DFT results

monoclinic NiAs2 (C2/c) / r²SCAN / theoretical band gap 0.5 eV; vs measured: NiAs2 (β, rammelsbergite, marcasite type, Pnnm): band gap 0.05 eV (ceramic, approximate thermal gap from 400-500 K data, sintered sample, resistivity versus temperature)
monoclinic BaPbO2 (Cc) / HSE06 / theoretical band gap 2.8 eV
Cs2PtH4 (I4/mmm) / HSE06 / theoretical band gap 3.5 eV
orthorhombic Lu2Sc2Ni2C5 (Pmm2) / r²SCAN / theoretical band gap 0.0 eV
tetragonal TlYTe2 (I4/mcm) / r²SCAN / theoretical band gap 1.4 eV
tetragonal SrY2BeO5 (I4/mcm) / r²SCAN / theoretical band gap 4.7 eV
Hf2Ti3S2 (C2/c) / r²SCAN / theoretical band gap 0.0 eV
KMnO2 (C2/m) / r²SCAN+U / theoretical band gap 2.6 eV
tetragonal Ba(BF4)2 (P422) / HSE06 / theoretical band gap 9.5 eV
rhombohedral ScTeBr (R3m) / r²SCAN+rVV10 / theoretical band gap 1.2 eV
tetragonal NaLiGa2Te4 (I-4) / HSE06 / theoretical band gap 2.5 eV
rhombohedral Pb3Ta4O13 (R3m) / HSE06 / theoretical band gap 4.1 eV
monoclinic Lu2BiOF7 (Cm) / HSE06 / theoretical band gap 6.6 eV
orthorhombic K2PdBr2F2 (Cmmm) / DD-r²SCANH with spin-orbit coupling / theoretical band gap 3.6 eV
rhombohedral HoYO3 (R32) / HSE06 (remark: 4f levels left out) / theoretical band gap 6.0 eV
tetragonal CuZn2BS4 (I-42m) / HSEsol / theoretical band gap 3.3 eV
triclinic CrTiSiO5 (P-1) / r²SCAN+U / theoretical band gap 1.5 eV
CsKSe (P-62m) / r²SCAN+rVV10 / theoretical band gap 2.2 eV
tetragonal Sc2PtHgSn2 (P-4m2) / HSE06 / theoretical band gap 0.3 eV
Ni2SeI (Pmmn) / HSE06 / theoretical band gap 0.0 eV
Hf5NiOs4 (P4/mmm) / r²SCAN / theoretical band gap 0.0 eV
orthorhombic Tl2MgF6 (Imma) / r²SCAN / theoretical band gap 3.8 eV
monoclinic TiI3Br (Pc) / r²SCAN+D4 / theoretical band gap 1.3 eV
hexagonal ScNiP (P-62m) / r²SCAN / theoretical band gap 0.0 eV
Ca3SnI8 (R-3m) / HSE06 / theoretical band gap 2.7 eV
triclinic CuFeF5 (P-1) / HSE06 / theoretical band gap 4.5 eV
Cr4F11 (C2/c) / r²SCAN / theoretical band gap 2.3 eV
Cs2SnS3 (C2/m) / DD-r²SCANH with spin-orbit coupling / theoretical band gap 4.7 eV
tetragonal Rb2MgCdBr6 (P4/m), start: r²SCAN / GW (G₀W₀@r²SCAN) / theoretical band gap 4.5 eV
orthorhombic Si2N3H (Cmc21) / PBE / theoretical band gap 4.9 eV
monoclinic W3TeSe5 (Cm) / HSE06 / theoretical band gap 1.4 eV
orthorhombic Na2NiO2 (Immm), no spin / r²SCAN / theoretical band gap 1.2 eV